We ran r²SCAN+rVV10 on monoclinic Pb2TeBr2 in C2/m and found that its volume is 34.8 Å³/atom.

When tetragonal V5Mo in P4/mmm is calculated with hybrid DFT (HSE06), the density of states N(E) averaged over approximately EF ± 0.2 eV is 1.091 states/eV per atom.

When tetragonal WNb2Si2 in P4/mbm is calculated with hybrid DFT (HSE06), the volume is 15.1 Å³/atom.

When CaPt3Cu2 in P6/mmm is calculated with DFT (r2SCAN), the free-carrier plasma energy averaged over all directions is 4.084 eV, the basal-plane Drude plasma energy ħω_p is 4.041 eV, the unscreened plasma frequency along c is 4.169 eV, the product of resistivity and electron mean free path, averaged over directions is 16.47 10⁻¹⁶ Ω m², the in-plane ρλ product is 16.25 10⁻¹⁶ Ω m² and the out-of-plane (c-axis) ρλ product is 16.94 10⁻¹⁶ Ω m².

When tetragonal Mg2CdZnO4 in P-4m2 ((001) biaxial strain, ε = +2%) is calculated with DFT-LDA, the strain-induced change in total energy is 1.796 meV/atom and the direction-averaged in-plane stress σip (positive for tension) is 1.113 GPa.

We ran hybrid DFT (HSE06) on rhombohedral Cd4HgSe2Te3 in R3m and found that its calculated minimum direct band gap is 0.721 eV.

We ran DFT (PBEsol) on monoclinic Cs3Bi3SeS5 in Cm and found that its G_VRH is 19.97 GPa, its Hill-averaged Young's modulus is 51.15 GPa, its maximum phonon frequency at Γ (simulation cell) is 237.9 cm⁻¹, its mixing energy relative to CsBiSe2 and CsBiS2 in the R3m structure is 1.624 meV/atom, its isotropic Poisson ratio (VRH) is 0.281 and its polycrystalline longitudinal sound velocity is 3.363 km s⁻¹.

When monoclinic MgAs2P2 in P21/c is calculated with r²SCANh, the mixing energy relative to MgP4 and MgAs4 in the P21/c structure is 32.44 meV/atom.

When orthorhombic RuIr3 in Cmmm is calculated with WC, the density of states N(E) averaged over approximately EF ± 0.2 eV is 0.902 states/eV per atom and the average electron speed at the Fermi level is 6.508 10⁵ m/s.

We ran DFT (r2SCAN) on MgZnSSe in P63mc (at 2 GPa) and found that its unit cell dimension a is 3.976 Å, its c lattice constant is 12.88 Å, its calculated density is 3.780 g/cm3, its nearest-neighbor distance averaged over all atoms is 2.372 Å, its minimum first-shell coordination distance d_min of S is 2.318 Å and its longest center-to-vertex distance in the S coordination polyhedron is 2.411 Å.

We ran r²SCAN+D3(BJ) on ZrSn2S3Se3 in P3m1 (-0.75% uniaxial strain along [11-20]) and found that its volume is 24.3 Å³/atom.

We ran mTASK on monoclinic Ba5AsP7 in Cm (remark: doubtful) and found that its me* is 0.66 m0.